Crystal	Symmetry	System	Functional	Remark	Surface energy [J/m^2]
CsUAgSe3	Cmcm	(110) surface, 12.1 Å film	LDA	doubtful: it includes the strain energy of another functional's geometry	0.62
VAu (1 0 0) surface	P21/m	d_slab = 8.2 Å	HISS	doubtful: it includes the strain energy of another functional's geometry	1.45
YSeF	P63/mmc	(10-10) surface, 3.5 Å film	r²SCAN+D3(BJ)	-	0.76
Zn3STe2	Imm2	(100) surface, 12.4 Å film	SevenNet-0+D3(BJ) (machine-learned potential)	-	0.42
FeSi	Pm-3m	(110) surface, 9.7 Å film	r²SCAN+rVV10	doubtful: it includes the strain energy of another functional's geometry	2.23
Hf2TiNi (1 1 0) surface	P4/mmm	d_slab = 6.6 Å	r²SCAN+rVV10	-	2.08
TaNiSi	P-62m	(10-10) surface, 21.2 Å film	r2SCAN	-	2.89
FeCoNi (0 0 1) surface	Pnma	d_slab = 11.2 Å	PET-OMat-S (machine-learned potential)	-	2.40
Sc3Ir2Sn (1 1 0) surface	P4/mmm	d_slab = 8.8 Å	r²SCAN+D3(BJ)-ATM	-	1.65
SrCa4Mg (1 1 0) surface	P4/mmm	d_slab = 8.5 Å	HSE06	doubtful: it includes the strain energy of another functional's geometry	0.46
BaPt2GeBi (0 1 0) surface	P21/m	d_slab = 4.7 Å	HISS+SOC	doubtful: it includes the strain energy of another functional's geometry	0.59
Y2Se3 (0 0 1) surface	Fddd	d_slab = 6.0 Å	HSE06	-	0.52
FeSi-type PdAl (1 1 0) surface	-	d_slab = 10.3 Å	r2SCAN	-	1.85
Mg2AuAg (1 1 0) surface	Fm-3m	d_slab = 9.2 Å	TM	doubtful: it includes the strain energy of another functional's geometry	1.14
Y2IrIn	P4/mmm	(110) surface, 12.1 Å film	PBEsol	-	1.13
Ir5Rh4	Immm	(001) surface, 22.8 Å film	r2SCAN	-	3.05
Ti2RuAu	P4/mmm	(110) surface, 8.6 Å film	PET-OMat-S (machine-learned potential)	-	1.62
MoNi2	Cmcm	(001) surface, 10.4 Å film	r2SCAN	-	2.43
Hf4IrAu (1 1 0) surface	P4/mmm	d_slab = 9.1 Å	LDA	doubtful: it includes the strain energy of another functional's geometry	2.31
CaPtGa2 (0 0 1) surface	Cmcm	d_slab = 13.8 Å	HSE06	doubtful: it includes the strain energy of another functional's geometry	1.14
Ca2LaTaO6 (0 1 0) surface	C2/m	d_slab = 11.7 Å	PBEsol	-	0.90
Sc4IrBi2 (1 0 0) surface	I4/mcm	d_slab = 11.0 Å	r2SCAN	-	1.14
Sr2CdO3	P-3m1	(10-10) surface, 9.2 Å film	MACE-MPA-0 (machine-learned potential)	-	1.15
La3Au2As4 (1 1 0) surface	C2/m	d_slab = 7.9 Å	vdW-DF3-opt2	doubtful: it includes the strain energy of another functional's geometry	0.96